splitting of chemisorbed CNH<sub>2</sub> into adsorbed NH<sub>2</sub> and adsorbed C on C54-TiSi<sub>2</sub>(111) terminated by Si; rev-vdW-DF2 (remark: not checked against measurements; the surface itself rearranges); reaction energy with each species adsorbed separately: -1.03 eV
bare Ru(0001), reaction EtOH → C2H5O* + H* (by C-H scission; EtOH = ethanol), 1.01 nm² cell; RPBE//r2SCAN+rVV10 (remark: not checked against measurements); adsorbed-product state energy with respect to the isolated reactants: 0.21 eV
reaction MoH2(cyclo[CCHCHCHCH])(Cp)* → MoH2(Cp)* + cyclo[CCHCHCHCH]* on Mo(110); rev-vdW-DF2 (remark: this method puts whole depositions too far uphill); reaction energy with each species adsorbed separately: 0.12 eV
OH-terminated amorphous HfO<sub>2</sub> (6.7 OH nm⁻²), reaction MoO2Cl2 → MoO2Cl* + Cl* at a full inhibitor layer of trimethoxy(propyl)silane (bound by Si(nPr)(OMe)3 + H* → SiC5H13O2* + CH4O; 2.5 per nm²), less one molecule per cell,, 1.19 nm² of surface per supercell; r2SCAN+rVV10 (remark: not checked against measurements; one patch of a glass that a learned potential made); adsorbed-product state energy with respect to the isolated reactants: -1.50 eV
clean iridium (111) surface, reaction MoOCl4 → MoOCl3* + Cl* (dissociative adsorption), slab model with a 1.02 nm² lateral cell; RPBE//r2SCAN+rVV10 (remark: not checked against measurements); energy of reaction, from isolated reactants to product: -0.97 eV
amorphous Si3N4 with 4.3 NH2 and 4.3 NH per nm², reaction MoO2Br2 → MoO2Br2* (in which the surface's Si-N bond parts), 1.16 nm² cell; HSE06-D3(BJ)//r2SCAN+rVV10 (remark: not checked against measurements; its edge-sharing tetrahedra may be unusually reactive; one patch of a glass that a learned potential made; the slab has a lower form); reaction energy from the separated reactants to the adsorbed products, with the surface annealed: -1.63 eV
the reaction Al(Me-amd)I2* → AlI2* + Me-amd* on Al/Ni-terminated NiAl(110), Me-amd: N,N'-dimethylacetamidinate; optB88-vdW//rev-vdW-DF2 (remark: this method puts whole depositions too far uphill); reaction energy with each species adsorbed separately: 0.34 eV
α-cristobalite SiO2(101) with 4.9 single silanols per nm², reaction O-H* + MoCl5 → O-MoCl4* + HCl, 1.63 nm² cell; r2SCAN+rVV10 (remark: not checked against measurements); adsorbed-product state energy with respect to the isolated reactants: -1.00 eV; ΔE, separated reactants → separated products: -0.53 eV; desorption energy of the gaseous by-product: 0.48 eV
elementary step *SiCl<sub>3</sub>OC(CH<sub>3</sub>)(CHC(CH<sub>3</sub>)(O)) → *acac + *SiCl<sub>3</sub> over PtSi(011) (Si-terminated, cell with b < a < c), acac: acetylacetonate; r2SCAN+rVV10//rev-vdW-DF2 (remark: not checked against measurements; a lower, chelated state may have been missed); reaction energy with each species adsorbed separately: -0.14 eV
H-elimination step cyclo[C(CH<sub>2</sub>)CHCHCHCH]* → cyclo[C(CH)CHCHCHCH]* + H* on an Rh(111) slab; optB88-vdW//rev-vdW-DF2 (remark: not checked against measurements); reaction energy with each species adsorbed separately: 0.59 eV
CH<sub>3</sub>OH* dissociation to CH<sub>3</sub>O* + H* on the Al<sub>3</sub>Sc(111) surface exposing both Al and Sc; RPBE//rev-vdW-DF2 (remark: not checked against measurements); reaction energy with each species adsorbed separately: -0.96 eV
clean (110) surface of tungsten, reaction [I]* + HfCl4 → Cl* + [I]HfCl3 at a full inhibitor layer of iodoethane (bound by EtI → C2H4* + I* + ½ H2; 2.7 per nm²), 1.48 nm² of surface per supercell; optB88-vdW//r2SCAN+rVV10 (remark: not checked against measurements); ΔE, separated reactants → separated products: 0.79 eV
bare Cu(111), reaction [C4H9S]* + MoO2Cl2 → Cl* + [C4H9S]MoO2Cl at a full inhibitor layer of butanethiol (bound by BuSH → C4H9S* + ½ H2; 6.1 per nm²), 1.48 nm² cell; r2SCAN+rVV10 (remark: not checked against measurements); ΔE, separated reactants → separated products: 0.74 eV